Computed values

We ran HSE06 on Sc2GeSb2Te7 [P-3m1] and found that its calculated bandgap energy is 0.58 eV.
We ran rev-vdW-DF2 on CaCo2Ge2 [I4/mmm] and found that its calculated bandgap energy is 0.00 eV.
When Mo3S3Se2Te [Cm] (+1.5% biaxial strain in the (001) plane) is calculated with mTASK, the calculated bandgap energy is 0.88 eV.
When Zr2GeN [P63/mmc] is calculated with r2SCAN+rVV10, the calculated bandgap energy is 0.00 eV.
When AsSbSeTe2 [C2/m] is calculated with HSE06+D3(BJ), the calculated bandgap energy is 0.31 eV.
When YNi2Al3 [P6/mmm] is calculated with BLYP, the calculated bandgap energy is 0.00 eV.
When Nb2PtS4Se2 [P3m1] is calculated with HSE06+D3(BJ), the calculated bandgap energy is 0.00 eV.
We ran HISS on Be2Sn2PAs3 [C2] and found that its calculated bandgap energy is 1.62 eV.
When B2 iron monosilicide (under biaxial strain of +2% in the (111) plane, other dimensions fixed) is calculated with HSE06, the calculated bandgap energy is 0.00 eV. Measurements on unstrained FeSi (cubic, P213) find a band gap of 0.06 eV (approximate, below 100 K; gap closes at higher temperature).
We ran PBEsol+U on LaPtBiO6 [P312] and found that its calculated bandgap energy is 1.23 eV.
When Rb2NaInCl6 [Fm-3m] is calculated with evGW0@r2SCAN, the calculated bandgap energy is 6.52 eV.
When ordered MgIn1.5Ga0.5O4 [R-3m] ((11-20) in-plane biaxial strain of -2.4%) is calculated with HSE06, the calculated bandgap energy is 3.76 eV.